Simulation summary

Compound; Case; Functional; Remark; κL (300 K, boundary MFP 20 nm) [W/mK]; κL (300 K, boundary MFP 100 nm) [W/mK]; κL (300 K, boundary MFP 1000 nm) [W/mK]
beta-SiC; carbon-site fluorine, N_defect = 1e20 cm^-3, charge state +3, free-carrier scattering omitted; r2SCAN + T-matrix and Boltzmann transport; "this method missed its lab check on dopants that give free carriers; the defect's scattering is probably a little low; rough, as a distortion around the defect is nearly unstable"; 30.5; 67.9; 112